formula & symmetry & method & density of states at the Fermi level [states/eV per atom] \\
\hline
SrCuNiAs2 & I-4m2 & DFT (LDA) & 0.384 \\